| crystal | system | theory | remark | result |
|---|---|---|---|---|
| Ga vacancy near the Al$_2$O$_3$/As-terminated In$_{0.5}$Ga$_{0.5}$As(001) interface | 5.4 Å into the In$_{0.5}$Ga$_{0.5}$As from interface 1, the upper As-terminated (001) face of In$_{0.5}$Ga$_{0.5}$As against Al$_2$O$_3$, site bonded to 4 As | HSE06 hybrid DFT | one site in one model; a metastable level; the defect moves or rebonds away from this site; this method missed its lab check | E$_T$,vert(+2→+3) − E$_V$(In$_{0.5}$Ga$_{0.5}$As) -0.28 eV; E$_{rel}$ (q: +2 → +3, after the vertical transition) 0.41 eV; configuration coordinate displacement ΔQ for the +3/+2 transition 8.8 amu^½ Å |
| interface-adjacent H interstitial at the coherent In$_{0.5}$Ga$_{0.5}$As/InP(001) heterointerface | 3.1 Å from interface 1 on the In$_{0.5}$Ga$_{0.5}$As side, binds 1 As when charged +1 and 1 Ga when charged -1 | HSE06 hybrid DFT | one site in one model; one charge is only metastable; this method missed its lab check; includes rebonding | E$_T$,vert(0→+1) − E$_V$(In$_{0.5}$Ga$_{0.5}$As) 0.73 eV; E$_{rel}$ (q: 0 → +1, after the vertical transition) 0.37 eV; configuration coordinate displacement ΔQ for the +1/0 transition 3.3 amu^½ Å |
| an As vacancy near the interface of pseudomorphic In0.5Al0.5As on In0.5Ga0.5As(001) | 8.1 Å into the In0.5Al0.5As from interface 2, at a site bonded to 2 Al + 2 In | HSE06 hybrid DFT | one site in one model; one charge is only metastable; this method missed its lab check; includes rebonding | E$_T$,vert(0→-1) − E$_V$(In$_{0.5}$Ga$_{0.5}$As) 1.16 eV; E$_{rel}$ (q: 0 → -1, after the vertical transition) 0.50 eV; E$_T$,vert(-1→0) − E$_V$(In$_{0.5}$Ga$_{0.5}$As) 0.11 eV; E$_{rel}$ (q: -1 → 0, after the vertical transition) 0.55 eV; configuration coordinate displacement ΔQ for the 0/-1 transition 11.5 amu^½ Å |